Simulation summary

- SnIn4Au4Sb3 (space group Amm2, orthorhombic): r²SCAN ΔH_f -0.12 eV atom⁻¹
- WMoCaBaO8 (space group I-4, tetragonal): r²SCAN (remark: doubtful: it includes the strain energy of another functional's geometry) ΔH_f -2.80 eV atom⁻¹